regular C-C bond with added H and OH near the interface of SiO2 on the polar faces of 4H-SiC (model 4), depth 1.1 Å in the 4H-SiC, SiO2 on Si-face (0001), interface 1
functional: HISS
remark: one site in one model; shallow levels aren't counted; a lower structure may be missing; the passivant doesn't stay bonded at the defect; the defect moves or rebonds away from this site; a nearby site is lower; a lower state of another sort isn't counted; its depth differs with its charge
stable charge state in the p-type limit (EF at the top of the 4H-SiC valence band): 2 e
equilibrium defect charge with EF aligned to the bottom of the conduction band of 4H-SiC: -2 e